{"compound": "RhBa4O6", "space_group": "I4/mmm, #139", "method": "DFT (r2SCAN)", "wavelength (dip in reflectance) [nm]": 600, "reflectance (dip in reflectance) [%]": 12}
{"compound": "LaSc2Pd2", "space_group": "I4/mmm", "method": "DFT (r2SCAN)", "wavelength (dip in reflectance) [nm]": 400, "reflectance (dip in reflectance) [%]": 30}
{"compound": "PtLaGe3", "space_group": "I4mm, #107", "method": "DFT (r2SCAN)", "wavelength (dip in reflectance) [nm]": 460, "reflectance (dip in reflectance) [%]": 53}
{"compound": "ZnAu5Sc6", "space_group": "Cmmm, #65", "method": "DFT (r2SCAN)", "wavelength (dip in reflectance) [nm]": 480, "reflectance (dip in reflectance) [%]": 31}
{"compound": "SbP2", "space_group": "C2/m, #12", "method": "r2SCAN+rVV10", "wavelength (dip in reflectance) [nm]": 440, "reflectance (dip in reflectance) [%]": 41}
{"compound": "Cu5BaP3", "space_group": "Cmcm, #63", "method": "DFT (r2SCAN)", "wavelength (dip in reflectance) [nm]": 720, "reflectance (dip in reflectance) [%]": 31}
{"compound": "Rh2NiTa2", "space_group": "Cmc21, #36", "method": "DFT (r2SCAN)", "wavelength (dip in reflectance) [nm]": 600, "reflectance (dip in reflectance) [%]": 47}
{"compound": "Y3Ag2Ga4", "space_group": "C2/m", "method": "DFT (r2SCAN)", "wavelength (dip in reflectance) [nm]": 410, "reflectance (dip in reflectance) [%]": 45}
{"compound": "SnRh5Sc2Si2", "space_group": "P4/mbm, #127", "method": "DFT (r2SCAN)", "wavelength (dip in reflectance) [nm]": 420, "reflectance (dip in reflectance) [%]": 42}
{"compound": "B2 plutonium monoarsenide", "method": "DFT (r2SCAN)", "wavelength (dip in reflectance) [nm]": 440, "reflectance (dip in reflectance) [%]": 32}
{"compound": "Ga2AgSr2", "space_group": "C2/m, #12", "method": "DFT (r2SCAN)", "wavelength (dip in reflectance) [nm]": 400, "reflectance (dip in reflectance) [%]": 38}
{"compound": "Zn4Pd2Sr", "space_group": "P42/mnm, #136", "method": "DFT (r2SCAN)", "wavelength (dip in reflectance) [nm]": 440, "reflectance (dip in reflectance) [%]": 49}
{"compound": "Ga8Zn", "space_group": "I4/mmm, #139", "method": "DFT (r2SCAN)", "wavelength (dip in reflectance) [nm]": 580, "reflectance (dip in reflectance) [%]": 88}
{"compound": "Ta2BAs", "space_group": "P63/mmc, #194", "method": "DFT (r2SCAN)", "wavelength (dip in reflectance) [nm]": 460, "reflectance (dip in reflectance) [%]": 40}
{"compound": "ordered LaTe0.5S0.5", "space_group": "R-3m, #166", "method": "r2SCAN+rVV10", "wavelength (dip in reflectance) [nm]": 520, "reflectance (dip in reflectance) [%]": 15}
{"compound": "ScTe2", "space_group": "Cmcm, #63", "method": "r2SCAN+rVV10", "wavelength (dip in reflectance) [nm]": 440, "reflectance (dip in reflectance) [%]": 36}